Computed values

Calculations on a F-on-O substitution in m-HfO₂ (O_3c site, charge state q = +1) with hybrid DFT (HSE06) yield an on-site force constant of F (softest direction) of 3.2 eV/Å², an on-site force constant of F (intermediate direction) of 8.8 eV/Å² and an on-site force constant of F (stiffest direction) of 15.7 eV/Å².

With DFT (PBEsol), we obtain for a F-on-As substitution in cubic BAs (off-site F, q = +1, total spin moment 1 μB) (remark: from a small supercell, whose images affect the defect strongly) an on-site force constant of F (softest direction) of 2.7 eV/Å², an on-site force constant of F (intermediate direction) of 2.8 eV/Å² and an on-site force constant of F (stiffest direction) of 21.5 eV/Å².

With DFT (PBEsol), we obtain for an interstitial F atom in ZB InP (charge state -1) an on-site force constant of F (in any direction) of 3.9 eV/Å².

Calculations on a F-on-P substitution in c-BP (off-site F, q = +1, total spin moment 1 μB) with DFT (r2SCAN) yield an on-site force constant of F (softest direction) of 3.1 eV/Å², an on-site force constant of F (intermediate direction) of 3.2 eV/Å² and an on-site force constant of F (stiffest direction) of 18.1 eV/Å².